Calculated properties

Task: estimate the PET-OMat-S (machine-learned potential) result for BaMoWO6 (space group P312) (remark: doubtful: the cell and its end members may not have kept one structure).
Answer: ΔH_mix relative to BaW₂O₆ (P-31m) and BaMo₂O₆ (P-31m) -47.13 meV per atom